DFT results

a calculation of effective masses (r2SCAN on HSE06's structure, without spin-orbit coupling) gives GaAlN2 (space group Pmc21) an averaged hole mass from the r2SCAN meta-GGA of 1.59 m₀, a conduction-band density of states effective mass of 0.26 m₀, an electron effective mass in the lightest direction of 0.26 m₀, a heaviest principal electron mass of 0.28 m₀, an energy of the next band above the CBM at the same k-point, relative to the CBM of 2.22 eV and a hole DOS mass of 2.32 m₀.
a calculation of effective masses (r2SCAN on HSE06's structure, without spin-orbit coupling) gives β-TeO3 an averaged hole mass from the r2SCAN meta-GGA of 3.61 m₀, a conduction-band density of states effective mass of 0.58 m₀, an electron effective mass in the lightest direction of 0.46 m₀, a heaviest principal electron mass of 0.68 m₀, a hole DOS mass of 9.33 m₀ and a minimum eigenvalue of the hole effective-mass tensor of 2.58 m₀.
a calculation of effective masses (r2SCAN on HSE06's structure, without spin-orbit coupling) predicts that CsCuO (space group Cmcm) has an averaged hole mass from the r2SCAN meta-GGA of 0.99 m₀, a conduction-band density of states effective mass of 2.36 m₀, an electron effective mass in the lightest direction of 0.55 m₀, a heaviest principal electron mass of 2.40 m₀, an energy of the next band above the CBM at the same k-point, relative to the CBM of 0.56 eV and a hole DOS mass of 2.52 m₀.
a calculation of effective masses (r2SCAN on HSE06's structure, without spin-orbit coupling) predicts that Al2CTe (space group I-42d) has an averaged hole mass from the r2SCAN meta-GGA of 0.77 m₀, a conduction-band density of states effective mass of 0.32 m₀, an electron effective mass in the lightest direction of 0.25 m₀, a heaviest principal electron mass of 0.54 m₀, an energy of the next band above the CBM at the same k-point, relative to the CBM of 1.05 eV and a hole DOS mass of 2.24 m₀.